DFT results

RuSeTe (Pmn21, #31) by r2SCAN+rVV10 => E_f -0.45 eV/atom